## cubic Y2O3 [Ia-3], Cl on O's site, charge -1, spin 1, about C1 symmetry, nucleus: Y with 6 O at 2.23 to 2.36 Å, 5.45 Å from the atom with the most spin
r2SCAN on HSE06 geometries results
remark: hardly checked against measurements for such a metal; the orbital term is left out, and may be large; the isotropic part lacks core polarization
⁸⁹Y isotropic hyperfine coupling constant: -8.12 MHz
⁸⁹Y uniaxial hyperfine constant (A∥ − a_iso)/2: -1.40 MHz

## monoclinic ZrO₂, Y-Hf pair (YZr–HfZr), charge +1, spin 1, about C1 symmetry, nucleus: Y with 7 O at 2.17 to 2.37 Å, part of the defect, 2.37 Å from the atom with the most spin
DFT-HSE06 results
remark: the isotropic part lacks core polarization
⁸⁹Y isotropic hyperfine coupling constant: 2.59 MHz
⁸⁹Y uniaxial hyperfine constant (A∥ − a_iso)/2: -0.22 MHz